Simulation summary

Calculations on interstitial Ta in zinc-blende GeSi in F-43m with r²SCAN with HSE06 band edges (remark: a lower state may be missing) yield a ZPL (e⁻ capture at q = +1) of 0.59 eV, a Franck–Condon relaxation energy on electron trapping by the +1 charge state of 0.11 eV, a mean phonon energy of the q → q − 1 electron-capture transition with q = +1 of 26 meV, a Huang–Rhys factor S (lower bound, electron capture, q = +1) of 4.5, a classical electron capture barrier for charge state +1 of 0.48 eV and an emission bandwidth at 300 K for electron capture by a center of charge +1 of 0.19 eV.

With r²SCAN with HSE06 band edges, we obtain for a Re-on-Ta substitution in B-O5Ta2 a ZPL energy for hole capture by the +1 charge state of 2.44 eV, a Franck–Condon relaxation energy on hole trapping by the +1 charge state of 0.89 eV, an average vibrational quantum for hole capture by a center of charge +1 of 79 meV, a HR factor S, lower limit (h⁺ capture, charge state +1) of 11.2, a ΔEb (classical, nonradiative hole capture, q = +1) of 0.67 eV and an emission bandwidth at 300 K for hole capture by a center of charge +1 of 0.66 eV.

With r²SCAN+rVV10 with HSE06 band edges, we obtain for Y on As's site in monoclinic As2Se3 in P21/c (on the 4e site with 3 Se neighbours at a mean 2.42 Å) a ZPL (e⁻ capture at q = +2) of 1.47 eV, a Franck–Condon relaxation energy on electron trapping by the +2 charge state of 0.79 eV, a mean phonon energy of the q → q − 1 electron-capture transition with q = +2 of 9 meV, a Huang–Rhys factor S (lower bound, electron capture, q = +2) of 89.3, a classical electron capture barrier for charge state +2 of 0.15 eV and an emission bandwidth at 300 K for electron capture by a center of charge +2 of 0.48 eV.

With DD-RSH-CAM, we obtain for a Mg-on-Ga substitution in GaN (remark: this method missed its lab check on levels) a ZPL (e⁻ capture at q = 0) of 2.95 eV, a Franck–Condon relaxation energy on electron trapping by the 0 charge state of 0.59 eV, a mean phonon energy of the q → q − 1 electron-capture transition with q = 0 of 58 meV, a Huang–Rhys factor S (lower bound, electron capture, q = 0) of 10.2, a classical electron capture barrier for charge state 0 of 2.36 eV and an emission peak energy for radiative electron capture in charge state 0 of 2.36 eV.

Calculations on a P interstitial defect in GaSb with DD-RSH-CAM (remark: an unsure finite-size correction; not converged with the cell's size; a lower state may be missing; a charge may not be stable; this method missed its lab check on levels) yield a ZPL (e⁻ capture at q = 0) of 0.56 eV, a Franck–Condon relaxation energy on electron trapping by the 0 charge state of 0.19 eV, a mean phonon energy of the q → q − 1 electron-capture transition with q = 0 of 22 meV, a Huang–Rhys factor S (lower bound, electron capture, q = 0) of 8.9, a classical electron capture barrier for charge state 0 of 0.17 eV and an emission peak energy for radiative electron capture in charge state 0 of 0.36 eV.

Calculations on a Cu interstitial defect in cubic Dy2O3 with r²SCAN with HSE06 band edges (remark: a lower state may be missing; the carriers may be the host's own) yield a ZPL (e⁻ capture at q = +2) of 4.10 eV, a Franck–Condon relaxation energy on electron trapping by the +2 charge state of 1.44 eV and an emission bandwidth at 300 K for electron capture by a center of charge +2 of 0.71 eV.

With r²SCAN with HSE06 band edges, we obtain for an Ag-on-Ti substitution in rutile (O2Ti) a ZPL energy for hole capture by the -3 charge state of 1.86 eV, a Franck–Condon relaxation energy on hole trapping by the -3 charge state of 0.63 eV, an average vibrational quantum for hole capture by a center of charge -3 of 75 meV, a HR factor S, lower limit (h⁺ capture, charge state -3) of 8.4, a ΔEb (classical, nonradiative hole capture, q = -3) of 0.60 eV and an emission bandwidth at 300 K for hole capture by a center of charge -3 of 0.54 eV.

With DD-RSH-CAM, we obtain for interstitial Cr in ceria (CeO2) in Fm-3m (remark: a lower state may be missing; this method missed its lab check on levels) a ZPL (e⁻ capture at q = +4) of 3.83 eV, a Franck–Condon relaxation energy on electron trapping by the +4 charge state of 1.30 eV, a mean phonon energy of the q → q − 1 electron-capture transition with q = +4 of 70 meV, a Huang–Rhys factor S (lower bound, electron capture, q = +4) of 18.5, a classical electron capture barrier for charge state +4 of 1.23 eV and an emission peak energy for radiative electron capture in charge state +4 of 2.53 eV.

With r²SCAN with HSE06 band edges, we obtain for a Re-on-In substitution in bixbyite In2O3 in Ia-3, #206 (on the 24d site with 6 O neighbours at a mean 2.19 Å) (remark: a lower state may be missing) a ZPL energy for hole capture by the +2 charge state of 1.51 eV, a Franck–Condon relaxation energy on hole trapping by the +2 charge state of 0.87 eV, an average vibrational quantum for hole capture by a center of charge +2 of 65 meV, a HR factor S, lower limit (h⁺ capture, charge state +2) of 13.3, a ΔEb (classical, nonradiative hole capture, q = +2) of 0.12 eV and an emission bandwidth at 300 K for hole capture by a center of charge +2 of 0.61 eV.

Calculations on an O-on-F substitution in rutile F2Mg with HSE06 (remark: not checked against measurements) yield a ZPL energy for hole capture by the -1 charge state of 5.18 eV, a Franck–Condon relaxation energy on hole trapping by the -1 charge state of 1.82 eV, an average vibrational quantum for hole capture by a center of charge -1 of 63 meV, a HR factor S, lower limit (h⁺ capture, charge state -1) of 28.7, a ΔEb (classical, nonradiative hole capture, q = -1) of 1.56 eV and a PL peak position for radiative hole capture by the -1 charge state of 3.36 eV.

With DD-RSH-CAM, we obtain for a W-on-Zr substitution in ordered Hf0.5Zr0.5O2 in P-1, #2 (an ordered alloy) a ZPL energy for hole capture by the +1 charge state of 3.38 eV, a Franck–Condon relaxation energy on hole trapping by the +1 charge state of 0.99 eV, an average vibrational quantum for hole capture by a center of charge +1 of 80 meV, a HR factor S, lower limit (h⁺ capture, charge state +1) of 12.3, a ΔEb (classical, nonradiative hole capture, q = +1) of 1.45 eV and a PL peak position for radiative hole capture by the +1 charge state of 2.40 eV.

With DD-RSH-CAM, we obtain for a Ru-on-W substitution in O3W in P2_1/c, #14 a ZPL (e⁻ capture at q = 0) of 2.14 eV, a Franck–Condon relaxation energy on electron trapping by the 0 charge state of 0.99 eV, a mean phonon energy of the q → q − 1 electron-capture transition with q = 0 of 84 meV, a Huang–Rhys factor S (lower bound, electron capture, q = 0) of 11.9, a classical electron capture barrier for charge state 0 of 0.33 eV and an emission peak energy for radiative electron capture in charge state 0 of 1.14 eV.